Calculated properties

| formula | symmetry | case | method | remark | average volume per atom [Å3/atom] |
|---|---|---|---|---|---|
| YSeCl | Pmmn | - | LDA | - | 27 |
| BaCs₂IrO₄ | I-4m2 | - | SevenNet-0 (machine-learned potential) | not the ground state | 22 |
| NiSbO4 | I41md | - | r2SCAN | - | 10 |
| TiP-type AsHf | - | (0001) in-plane biaxial strain of +2% | r2SCAN | - | 20 |
| Cd2SnSe3S | Cm | +2.4% uniaxial strain along [001] | PBEsol | - | 28 |
| AlMg₂ | C2/c | - | PBEsol | - | 20 |
| Ca₂MnS₃ | C2/m | at 4 GPa | PET-OMat-S (machine-learned potential) | - | 20 |
| IrNi₃Pt₄Si₄ | Pm | - | r2SCAN | - | 13 |